DFT results

r2SCAN with HSE06's shift predicts that amorphous Si56B29Al15 oxynitride with 30% N (remark: a learned potential made the glass) has a calculated optical gap E$_{opt}$ from Tauc extrapolation of 5.424 eV and an optical constant n at 633 nm of 1.635.
r2SCAN with HSE06's shift predicts that indium-germanium-phosphorus-selenium glass (20 at.% In, 21 at.% Ge, 12 at.% P and 47 at.% Se) (remark: a learned potential made the glass; this method failed a lab check: Tauc gap, between like materials) has a calculated optical gap E$_{opt}$ from Tauc extrapolation of 1.014 eV.
r2SCAN with HSE06's shift gives Sn-Al-Mg-O glass (cation ratio Sn:Al:Mg = 61:21:18) (remark: a learned potential made the glass) a calculated optical gap E$_{opt}$ from Tauc extrapolation of 2.794 eV and an optical constant n at 633 nm of 1.955.
r2SCAN with HSE06's shift predicts that Ga-In-W-O glass (cation ratio Ga:In:W = 66:17:17) (remark: a learned potential made the glass) has a calculated optical gap E$_{opt}$ from Tauc extrapolation of 3.921 eV and an optical constant n at 633 nm of 1.921.
r2SCAN with HSE06's shift predicts that La-Hf-Si-Al-O glass (cation ratio La:Hf:Si:Al = 38:26:19:17) (remark: a learned potential made the glass) has a calculated optical gap E$_{opt}$ from Tauc extrapolation of 5.813 eV and an optical constant n at 633 nm of 1.901.
r2SCAN with HSE06's shift gives Si$_{22}$Al$_{18}$O$_{37.8}$N$_{22.2}$ glass (remark: a learned potential made the glass) a calculated optical gap E$_{opt}$ from Tauc extrapolation of 5.397 eV and an optical constant n at 633 nm of 1.771.
r2SCAN with HSE06's shift gives germanium-arsenic-tellurium glass (29 at.% Ge, 12 at.% As and 59 at.% Te) (remark: a learned potential made the glass; this method failed a lab check: Tauc gap, between like materials) a calculated optical gap E$_{opt}$ from Tauc extrapolation of 0.716 eV.
r2SCAN with HSE06's shift gives arsenic-selenium glass (15 at.% As and 85 at.% Se) (remark: a learned potential made the glass; this method failed a lab check: Tauc gap, between like materials) a calculated optical gap E$_{opt}$ from Tauc extrapolation of 1.420 eV.